DFT-r2SCAN predicts that ErHP4O12 in P21/c has a G of 32.1 GPa, a Young's modulus of 75.7 GPa, a Poisson's ratio ν of 0.18, a density of 3.54 g/cm^3, a bulk modulus (K) of 37.5 GPa and a universal anisotropy index A^U of 0.50.

DFT-r2SCAN gives Sr2Cu4GeP3 in P-4m2 an electric field gradient Vzz at Sr of 2.22 ×10²¹ V/m², a strontium electric field gradient (EFG) asymmetry parameter of 0.61, a Sr NQCC (absolute value) of 16.4 MHz, a highest Sr NQR frequency of 2.65 MHz, an electric field gradient Vzz at Ge of -20.2 ×10²¹ V/m² and a germanium electric field gradient (EFG) asymmetry parameter of 0.00.

DFT-r2SCAN gives Am3O3S in R-3 a 3p orbital population per S atom (occupied states) of 4.5 and a S 3p-band center vs. EF (occupied states) of -3.25 eV.

r²SCAN+U predicts that LaCu3Ti4O12 in Im-3 has an ε1 at 633 nm of 6.7 and an imaginary part of the relative permittivity at 633 nm of 0.76.

r²SCAN+rVV10 gives PuO2(O2)·4H2O in C2/c an average electron effective mass of 13.00 m₀.

r²SCAN+rVV10 gives Pu2Br3F2 in C2/m a Nv at 300 K of 1.7e+21 cm^-3 and a separation of the two highest valence bands in the VBM spin channel of 0.26 eV.

DFT-r2SCAN predicts that 12R-Ba4ZrRu3O12 has a bulk modulus of 132 GPa.

DFT-r2SCAN predicts that orthorhombic calcium hydride has a me* along b of 0.55 m₀, a me*[100] of 0.90 m₀ and a conduction-band effective mass along c of 1.1 m₀.

r²SCAN+rVV10 shifted to the HSE06 gap gives C24H12Br2O6 in P-1 a RI (long-wavelength limit) of 1.81, a high-frequency dielectric constant ε∞ of 3.26, an optical constant n at 589 nm of 1.85, a Δn (long-wavelength limit) of 0.347, a birefringence at 589 nm of 0.389 and a V-number of 23.

DFT-r2SCAN predicts that VCoPt14 in P4/mmm has a volume per atom of 14.9 Å3/atom.

r²SCAN shifted to the HSE06 gap predicts that TlSnF7 in P21/c has a refractive index n for 589 nm light polarised almost normal to the a–b plane of 1.59, a refractive index nb at 589 nm of 1.59 and a 589 nm refractive index along an indicatrix axis inclined at 4° to a of 1.60.

DFT-r2SCAN gives MoPd5Au4 in P4/mmm a hyperbolic bandwidth of 0.00 eV and an average interband dielectric loss factor ε″ over the 800–2500 nm band of 49.

DFT-r2SCAN predicts that Hf2Pd3 in C2/m has an electric field gradient Vzz at Hf of 7.86 ×10²¹ V/m², a hafnium electric field gradient (EFG) asymmetry parameter of 0.49, a Hf NQCC (absolute value) of 640 MHz and a highest Hf NQR frequency of 134 MHz.

DFT-r2SCAN gives Y2TaRh4Ge3 in P-4m2 a ΔHf of -0.87 eV per atom.

r²SCAN+U predicts that MnVSbO6 in Pbcn has a G of 72.1 GPa, a Young's modulus of 187 GPa, a Poisson's ratio ν of 0.29, a density of 5.41 g/cm^3, a bulk modulus (K) of 148 GPa and a universal anisotropy index A^U of 0.29.

DFT-r2SCAN predicts that Mn3Pd2Pt3 in Cmmm has a ρλ product along the least favorable axis of 16.7 ×10⁻¹⁶ Ω m² and a spin polarisation of the current of 33 %.